First-principles data

tetragonal Pt in I4/mmm | DFT (PBEsol) | bulk modulus 282 GPa; vs experiment: Pt (Fm-3m): bulk modulus = 278.3 GPa (298 K, isothermal)
tetragonal TaCo$_2$Ni in P4/mmm | MACE-MPA-0 (machine-learned potential) | bulk modulus 254 GPa
cubic MgInGa$_4$S$_8$ in F$\bar{4}$3m | MACE-MPA-0 (machine-learned potential) | bulk modulus 74 GPa
tetragonal W$_2$RuNi in I4/mmm | DFT (PBEsol) | bulk modulus 310 GPa
tetragonal YCuBC in P4/nmm | PET-OMat-S (machine-learned potential) | bulk modulus 138 GPa
cubic LiTaOsSi in F$\bar{4}$3m | DFT (PBEsol) | bulk modulus 218 GPa
monoclinic ordered InP$_{0.4}$As$_{0.6}$ in Cm | PET-OMAD-S (machine-learned potential) | bulk modulus 57 GPa
hexagonal Zr$_5$Zn in P$\bar{6}$2m | HSE06 hybrid DFT | bulk modulus 94 GPa
SrCaSb2O4Cl2 in Amm2 | HISS+SOC | bulk modulus 56 GPa
cubic PdNiIn$_2$ in Fm$\bar{3}$m | BEEF-vdW | bulk modulus 102 GPa
monoclinic In$_2$BiSbSe$_4$ in P2/m | SOGGA | bulk modulus 44 GPa
trigonal Ba$_2$SrHf$_3$O$_9$ in P$\bar{3}$m1 | DFT (PBEsol) | bulk modulus 170 GPa
monoclinic In$_7$Sn$_3$ in C2/m | SevenNet-0 (machine-learned potential) (remark: doubtful: it relaxed to a cell whose proportions differ from the given one's by over 8%) | bulk modulus 33 GPa
Cd4HgSe5 in I-4m2 | Stillinger-Weber (force field) | bulk modulus 53 GPa
tetragonal CaAg$_5$Mg in I$\bar{4}$m2 | DFT (PBEsol) | bulk modulus 77 GPa
tetragonal Zn$_2$GeTe$_4$ in I$\bar{4}$ | DFT (PBEsol) | bulk modulus 37 GPa
rhombohedral B$_5$P$_3$AsSb in R3m | PET-MAD-S 1.6 (machine-learned potential) | bulk modulus 149 GPa
tetragonal Pd$_2$Cu$_2$InSn in I4mm | HSE06 hybrid DFT | bulk modulus 113 GPa
tetragonal CaZnN in P4$_2$/mmc | SevenNet-l3i5 (machine-learned potential) | bulk modulus 77 GPa
NaAlSnPbO6 in R3 | MACE-MPA-0 (machine-learned potential) | bulk modulus 121 GPa
tetragonal HgAu$_5$Cu$_2$ in I4/mmm | DFT (PBEsol) | bulk modulus 159 GPa
hexagonal Zr$_3$Ti$_3$Sn$_2$Si in P$\bar{6}$2m | PET-OMAD-S (machine-learned potential) | bulk modulus 108 GPa
Bi2InSbSe6 in Pm | DFT (PBEsol) | bulk modulus 30 GPa
tetragonal BaNiZnAl$_2$ in I4mm | DFT (PBEsol) | bulk modulus 56 GPa